At the HSE level, the Cu$_{\mathrm{i}}$–Al$_{\mathrm{Hf}}$ complex in monoclinic HfO$_{2}$ (space group #14) (charge -1, spin 1/2, about C1 symmetry, nucleus: Cu with 2 O at 1.92 to 1.95 Å, 1 Al at 2.53 Å and 3 Hf at 2.60 to 2.84 Å, part of the defect and with the most spin) (remark: not checked against measurements; this charge is never the stable one) shows a quadrupole coupling eQVzz/h of ⁶³Cu of -47.2 MHz and a field-gradient asymmetry η of 0.75.

According to HSE, Cu on La's site in hexagonal La2O3 (space group P-3m1) (charge +1, spin 1/2, about C1 symmetry, nucleus: Cu with 4 O at 1.84 to 1.88 Å and 2 La at 3.21 Å, part of the defect, 3.65 Å from the atom with the most spin) (remark: not checked against measurements; a lower, rearranged state exists) has a quadrupole coupling eQVzz/h of ⁶³Cu of 75.7 MHz and a field-gradient asymmetry η of 0.10.